Task: estimate the GGA-PBEsol result for orthorhombic GaIn4P4Sb [Imm2] (remark: without LO-TO splitting).
Answer: maximum zone-center phonon frequency (no LO-TO splitting) 325 cm-1

Task: estimate the r2SCAN+SOC result for a neutral palladium antisite on the antimony site (Pd_Sb) (5-fold site) in tetragonal AsLa2Pd4Sb3 [P-4m2] (supercell size: 30 atoms).
Answer: near-Fermi-level density of states (DOS, window half-width ≈ 0.4 eV) 0.453 states/eV per atom

Q: What does MS0 give for an indium substitutional on silicon (In_Si) in monoclinic S2Si [P21/c] (dopant: In, 12.5%)?
A: The total spin magnetic moment of the cell is 0.997 μ_B and the maximum atom-resolved spin moment is 0.285 μ_B.

Task: estimate the r²SCAN result for a (10-11)-oriented surface of rhombohedral Pd3Te4 [R-3m] (10.5 Å thick film).
Answer: surface energy γ 0.6 J m⁻²

Q: What does B1WC give for hexagonal MoS6Se2W3 [P-6m2]?
A: The calculated largest spacing between adjacent energy levels near the Fermi level is 0.981 eV and the calculated HOMO-LUMO energy gap ΔEHL is 0.981 eV.

Task: estimate the r²SCAN result for a (010)-oriented surface of orthorhombic Al2In3N2P3 [Imm2] (7.7 Å thick film).
Answer: calculated smallest direct gap 0.688 eV

Task: estimate the GGA-PBEsol result for a neutral interstitial lithium atom (Li_i) in triclinic Al2As6Ga3In [P1] (36-atom host supercell, chemical potentials taken from the elemental phases).
Answer: ΔEf 0.2 eV

Task: estimate the MACE-MPA-0 (machine-learned potential) result for a tin substitutional on thallium (Sn_Tl) (10-fold site) in orthorhombic Sr5Tl3 [Fmmm] (1 out of 12).
Answer: substitutional energy -0.7 eV

Task: estimate the BEEF-vdW result for LaZnIn [C2/m].
Answer: near-Fermi-level density of states (DOS, window half-width ≈ 0.4 eV) 0.731 states/eV per atom

Q: What does HSE give for a neutral Ti-on-Si antisite (next to 1 Ni, 3 Si and 3 Ti) in Ti2CoNi2Si10 [R-3m] (45-atom cell, from the pure elements) (remark: doubtful: it includes the strain energy of another functional's geometry)?
A: The ΔEf is 1.1 eV.

Q: What does HSE give for a (10-11)-oriented surface of rhombohedral Ni8Ta5 [R-3m] (12.2 Å thick film)?
A: The near-Fermi-level density of states (DOS, window half-width ≈ 0.2 eV) is 0.612 states/eV per atom.

Q: What does GGA-PBEsol give for a neutral B interstitial in CsCl-type LaTl [Pm-3m] (32-atom cell)?
A: The near-Fermi-level density of states (DOS, window half-width ≈ 0.4 eV) is 0.874 states/eV per atom.